Computed values

formula & space group & system & functional & remark & result \\
\hline
(11-20) CaMg surface & R-3m, rhombohedral & 3.7 Å slab & AM05 & - & electron work function 1.77 eV \\
Cu2Al3 & Immm, orthorhombic & - & EAM (force field) & doubtful: it relaxed to a cell whose proportions differ from the given one's by over 8% & atomic volume 15.0 Å³ per atom \\
MnTe2 & Fd-3m & (001) surface, 8.2 Å film & PBE & - & electron work function 4.89 eV \\
Ge3Si3N8 & C2, monoclinic & aluminum dopant on a silicon site (site 2 of 2), 1 of 6 replaced & PBEsol & - & computed maximum gap around the Fermi energy 2.792 eV; computed highest occupied to lowest unoccupied eigenvalue gap 0.000 eV \\
SiC2 (silicon dicarbide) & P-3m1, trigonal & (11-20) facet, 7.3 Å slab & PBEsol & - & electron work function 4.89 eV \\
W4SeS7 & Cm, monoclinic & neutral sulfur vacancy (site 3 of 7), 24-atom supercell, elemental reference states & PET-MAD-S 1.6+D3(BJ) (machine-learned potential) & - & energy of formation 3.79 eV \\
PdTe & - & (11-20) film, about 10 Å thick & PBEsol & - & computed bandgap energy 0.00 eV \\
In4PAsSb2 & Pm, monoclinic & - & PBE+D3 & - & atomic volume 31.6 Å³ per atom \\
(110) ordered chalcopyrite zinc tin diphosphide surface & - & 6.0 Å slab & PET-OMat-S (machine-learned potential) & - & surface energy per unit area 0.71 J/m² \\
(10-10) NiFe surface & R-3m, rhombohedral & 4.3 Å slab & PBEsol & - & DOS near EF (about ±0.2 eV) 1.128 states/eV per atom; spin polarization around the Fermi energy -69.37 %; largest local magnetic moment (spin contribution) 2.846 Bohr magnetons \\
GaAs & - & (10-10) film, about 10 Å thick, with P for the outermost As & HSE06@PBE & - & IP 5.59 eV \\
TaNbC2 & R-3m, rhombohedral & - & PBE & - & lattice parameter a 3.168 Å; unit cell dimension c 15.54 Å \\